Q: What does DFT-PBE give for orthorhombic TlCu2TaS4 (space group Ama2)?
A: The computed band gap is 1.7 eV.